Computed values

With HSE06, we obtain for trigonal In₂NAs (#156) (biaxial ε∥ = -1.5%, (101̄0) plane) a calculated band gap of 0.00 eV. With HSE12s, we obtain for tetragonal LaYP₂ (#123) a calculated band gap of 0.00 eV. Calculations on rhombohedral In₂Ga₃P₄Sb (#160) with SOGGA yield a calculated band gap of 0.00 eV. Calculations on tetragonal Tl₂AlGaS₄ (#121) with HSE03 yield a calculated band gap of 0.00 eV. With DSH, we obtain for tetragonal CaZnCl₄ (#88) a calculated band gap of 7.57 eV. Calculations on tetragonal BeHgGeTe₄ (#82) with PBEsol+D3(BJ) yield a calculated band gap of 0.18 eV. With HSE06, we obtain for rhombohedral Pb₄S₂SeTe (#160) a calculated band gap of 0.76 eV. Calculations on CdGaSbS (R3m) with HSE06 yield a calculated band gap of 0.89 eV. With HISS, we obtain for hexagonal Mn₅Fe (#189) (applied [112̄0]–[11̄00] shear of +2.25%) a calculated band gap of 0.00 eV. Calculations on orthorhombic Rb₄Br₂IClF₄ (#38) (constrained to the Cs₄Br₂IClF₄ lattice) with HSE06 yield a calculated band gap of 3.58 eV. Calculations on rhombohedral Na₃TeO₃F₃ (#146) with HSE12s+SOC yield a calculated band gap of 4.95 eV. Calculations on cubic boron phosphide ([001] axis strained uniaxially by -3.6%) with GFN1-xTB (tight binding) yield a calculated band gap of 1.55 eV. Experimentally, unstrained BP (zinc blende, F-43m) has a band gap of 2.0 eV.